Formula & Symmetry & System & Method & Remark & Result \\
\hline
RbBaTiNbO$_{6}$ & P4mm, no. 99 & - & HSE06 & - & theoretical minimum direct energy gap 2.68 eV; theoretical electronic band gap E$_{g}$ with SOC included 2.13 eV \\
PbSn$_{3}$O$_{8}$ & C222, no. 21 & - & r2SCAN+rVV10 & - & B$_{0}$ 155 GPa \\
kyanite-type Al$_{2}$GeO$_{5}$ & - & - & r2SCAN & - & crystallographic density D$_{x}$ 4.43 g cm⁻³; energy above the lowest-energy combination of other phases -12 meV/atom; E$_{coh}$ 5.92 eV per atom \\
BaSe3 & P-421m & temperature: 600, bands: hse06, carriers: electrons, doping: 19 & phonons at Γ and the response to a field (r2SCAN+rVV10) & - & low-frequency dielectric constant used as input to AMSET 13.3; polar phonon effective energy ħω_eff 16 meV \\
Nd$_{3}$Sc$_{2}$Ge$_{3}$ & P6$_{3}$/mcm, no. 193 & - & PBEsol & - & crystallographic density D$_{x}$ 6.44 g cm⁻³; energy above the lowest-energy combination of other phases 37 meV/atom; density of states at the Fermi energy 1.25 per eV per atom \\
lanthanum oxytelluride(105) slab & I4/mmm, no. 139 & - & r2SCAN+rVV10 & - & surface formation energy 0.93 J/m² \\
Cu6Sn4Si6P12S & I-43m & - & r2SCAN & - & shear modulus 34 GPa; Young's modulus E 90 GPa \\
CoBeB$_{3}$ & Pmn2$_{1}$, no. 31 & spin-orbit: if heavy & linear response in r2SCAN & - & electron-phonon coupling strength from r²SCAN with any correction for spin-orbit interaction 1.14 \\
B1 magnesium telluride & - & temperature: 600, bands: hse06, carriers: electrons, doping: 19 & perturbation theory (r2SCAN) & - & high-frequency dielectric constant used as input to AMSET 7.5 \\
Rb$_{2}$CdZn$_{2}$GeTe$_{6}$(111) slab & C2/c, no. 15 & - & r2SCAN & perhaps lowered by a distortion & surface formation energy 0.28 J/m² \\
Pb$_{2}$TiO$_{6}$ & P4$_{2}$/mnm, no. 136 & - & r2SCAN+U & - & formation enthalpy -1.77 eV per atom \\
HfTaWB2 & P42/mnm & - & r2SCAN & - & B$_{0}$ 264 GPa \\
MgAl$_{2}$Se$_{4}$ & I-4, no. 82 & - & r2SCAN+rVV10 & - & net magnetization 0.00 Bohr magnetons per atom \\
CuGaSi$_{2}$As$_{4}$(100) slab & Pc, no. 7 & - & r2SCAN & may be polar & surface formation energy 0.73 J/m² \\
MgSe2 & Pnnm & - & HSE06 & - & theoretical minimum direct energy gap 2.16 eV \\
AlGePN4 & I212121 & temperature: 300 & r2SCAN & - & lattice thermal conductivity along the most conductive direction at 300 K (BTE, r2SCAN) 76.36 W/(m K); lattice contribution to the thermal conductivity at 300 K (directional average, single isotope per element, r2SCAN + BTE) 78.05 W/(m K); r2SCAN BTE 4ph share of heat-carrying phonon scattering at T = 300 K 1.3 %; Λ$_{50}$ at 300 K (phonon BTE, r2SCAN) 327.6 nm; κ$_{lat}$ along the a axis at 300 K from the phonon Boltzmann equation in r2SCAN 64.38 W/(m K); lattice contribution to the thermal conductivity along b at 300 K (Boltzmann transport, r2SCAN meta-GGA) 76.36 W/(m K) \\
CaCo2MnO6 & Cm & temperature: 300 & Boltzmann equation in the hybrid HSE06 & - & average phonon linewidth as a percentage of frequency at 300 K from a BTE calculation at the HSE06 level 0.50 %; relative coherence contribution to the lattice thermal conductivity at 300 K (BTE, HSE06) 1.00 % \\
YBi$_{3}$O$_{6}$(111) slab & Ia-3, no. 206 & - & r2SCAN & - & surface formation energy 0.29 J/m² \\
Ga4Si3P4N12 & P-43n & - & HSE06 & - & theoretical band-gap energy 5.64 eV \\
Bi$_{2}$TeS$_{2}$ & R-3m, no. 166 & - & r2SCAN & - & B$_{0}$ 22 GPa \\
barium orthovanadate & R-3m, no. 166 & temperature: 600 & Boltzmann equation in r2SCAN+U & - & r2SCAN+U BTE mode-averaged phonon linewidth normalized by frequency at 600 K 19.13 % \\
Sr$_{18}$PdTi$_{6}$Ge$_{2}$O$_{36}$ & Fmmm, no. 69 & - & r2SCAN & - & shear modulus 81 GPa; Young's modulus E 202 GPa \\
HfCuSi(114) slab & I4/mmm, no. 139 & - & r2SCAN & - & vacuum work function 3.95 eV \\
RuBeGe & I4mm, no. 107 & temperature: 300 & Boltzmann equation in PET-MAD, on a structure that the potential relaxed and DFT didn't & - & orientationally averaged κ$_{ph}$ at T = 300 K from the BTE with MLIP force constants 18.39 W/(m K); highest principal lattice thermal conductivity at 300 K from the Peierls–Boltzmann equation with a machine-learned force field 20.80 W/(m K); smallest eigenvalue of κ$_{lat}$ (ML potential, phonon BTE, T = 300 K) 17.18 W/(m K); κ$_{ph}$ anisotropy ratio (max/min, 300 K, MLFF + BTE) 1.21; direction-averaged LTC in the isotopically pure limit at 300 K (MLP-based phonon BTE) 20.85 W/(m K); phonon ⟨Γ/ω⟩ at 300 K (MLIP, BTE) 0.70 % \\